RbLiHgSe2 [I-4m2]
functional: HSE
formation enthalpy: -0.99 eV atom⁻¹

HfZrNi2 [Amm2]
functional: r²SCAN
formation enthalpy: -0.48 eV atom⁻¹

monoclinic SnMoS4 [Cm]
functional: SCAN+rVV10
formation enthalpy: -0.41 eV atom⁻¹

trigonal K3NaW2O8 [P-3m1]
functional: GGA-PBEsol
formation enthalpy: -2.20 eV atom⁻¹

rhombohedral Sc2InSe [R-3m]
functional: r2SCAN+SOC
formation enthalpy: -1.15 eV atom⁻¹

orthorhombic Zr4Ta4SiGe3 [Amm2]
functional: DFT-LDA
remark: doubtful: it includes the strain energy of another functional's geometry
formation enthalpy: -0.71 eV atom⁻¹

tetragonal MgGa2SiAs4 [I-42m]
functional: r2SCAN+D3(BJ)-ATM
formation enthalpy: -0.42 eV atom⁻¹

tetragonal BaVO2H [P4/mmm]
functional: RPA@r2SCAN
formation enthalpy: -2.11 eV atom⁻¹

tetragonal Cd4S2SeTe [I-42m]
functional: MACE-MPA-0 (machine-learned potential)
formation enthalpy: -0.58 eV atom⁻¹

orthorhombic Y3Ag2 [Cmmm]
functional: DFT-LDA
remark: doubtful: it includes the strain energy of another functional's geometry
formation enthalpy: -0.18 eV atom⁻¹

rhombohedral Sc3GaO6 [R-3]
functional: r²SCAN
formation enthalpy: -3.42 eV atom⁻¹

trigonal KCdSbBr6 [P312]
functional: r²SCAN
formation enthalpy: -1.22 eV atom⁻¹

tetragonal Al3TiRh4 [P4/mmm]
functional: GGA-PBEsol
formation enthalpy: -1.04 eV atom⁻¹

orthorhombic GaAl2P3 [Immm]
functional: GGA-PBEsol
formation enthalpy: -0.26 eV atom⁻¹

tetragonal MgHg2MnTe4 [P-4m2]
functional: GGA-PBEsol
remark: not the ground state
formation enthalpy: -0.25 eV atom⁻¹

tetragonal LiSr2NS [P4/mmm]
functional: HSE
remark: doubtful: it includes the strain energy of another functional's geometry
formation enthalpy: -1.16 eV atom⁻¹

monoclinic K2TlGaSe6 [Cm]
functional: TPSS
remark: doubtful: it includes the strain energy of another functional's geometry
formation enthalpy: -0.52 eV atom⁻¹

SnSi3 [C2/m]
functional: HSE
formation enthalpy: 0.13 eV atom⁻¹

rhombohedral Pb5S2Se2Te [R3m]
functional: PET-OMat-S (machine-learned potential)
formation enthalpy: -0.52 eV atom⁻¹

Y3InO6 [R3]
functional: DFT-LDA
remark: doubtful: it includes the strain energy of another functional's geometry
formation enthalpy: -3.38 eV atom⁻¹

rhombohedral ZrSi5C6 [R3]
functional: r²SCAN
formation enthalpy: -0.25 eV atom⁻¹

tetragonal Ba2PdAgC [P4/mmm]
functional: optB88-vdW
remark: doubtful: it includes the strain energy of another functional's geometry
formation enthalpy: -0.17 eV atom⁻¹

SrP3 [C2/m]
functional: RPA@r2SCAN
formation enthalpy: -0.75 eV atom⁻¹

tetragonal CaCoMnGe2 [I-4m2]
functional: GGA-PBEsol
formation enthalpy: -0.43 eV atom⁻¹